First-principles data

HF-mediated Si–O bond scission in aqueous SiF3-OTi(OH)3 (a molecular model of titanium silicate), 3 further explicit waters, etchant at 1 mol/L, associative path by ωB97M-V/SMD//B3LYP-D4 (remark: this method missed its lab check; includes the metal's uptake of water; the metal may hold too few waters; forms with a further bridge, which can be much lower, were left out) → IM3 adduct electronic energy (vs. free reactants) -110.6 kJ mol⁻¹, ΔE_elec of hydrogen-transfer TS4 relative to infinitely separated reactants -94.9 kJ mol⁻¹, electronic energy of INT4 (adduct) relative to the separated reactants -97.2 kJ mol⁻¹, electronic energy of the fifth transition state (Si–O bond breaking) relative to the isolated reactants -79.8 kJ mol⁻¹, product complex (PC) electronic energy relative to infinitely separated reactants -94.9 kJ mol⁻¹
the aqueous cleavage of the W-O bond of WO2(OH)-OWO2OH (a cluster model of WO3) by HF2⁻, 4 further explicit waters, etchant at 1 mol/L, a path on which the metal first binds the new group by ωB97M-V/SMD//B3LYP-D4 (remark: this method missed its lab check; includes the metal's uptake of water; the metal may hold too few waters; forms with a further bridge, which can be much lower, were left out) → electronic reaction energy from the separated reactants to the third intermediate, bond whole, new non-water group on the metal -175.5 kJ mol⁻¹, E_elec rel. to isolated reactants (TS4, W-O breaking) -149.7 kJ mol⁻¹, product complex (PC) electronic energy relative to infinitely separated reactants -164.4 kJ mol⁻¹
the aqueous cleavage of the Sc-O bond of ScCl2(H2O)-OSc(OH)2(H2O) (a cluster model of Sc2O3) by HF2⁻, 3 further explicit waters, etchant at 1 mol/L, a path on which the metal first binds the new group by ωB97M-V/SMD//B3LYP-D4 (remark: this method missed its lab check; includes the metal's uptake of water; the metal may hold too few waters; forms with a further bridge, which can be much lower, were left out) → electronic reaction energy from the separated reactants to the third intermediate, bond whole, new non-water group on the metal -226.3 kJ mol⁻¹, E_elec rel. to isolated reactants (TS4, Sc-O breaking) -206.4 kJ mol⁻¹, product complex (PC) electronic energy relative to infinitely separated reactants -225.0 kJ mol⁻¹
Si-N bond breaking by H2O, with assistance from H3PO4, in the water-solvated SiF3-N(CH3)2 cluster model of SiCN, 3 further explicit waters, etchant at 1 mol/L, associative path by ωB97M-V/SMD//B3LYP-D4 (remark: this method missed its lab check) → IM3 adduct electronic energy (vs. free reactants) -126.9 kJ mol⁻¹, product complex (PC) electronic energy relative to infinitely separated reactants -173.3 kJ mol⁻¹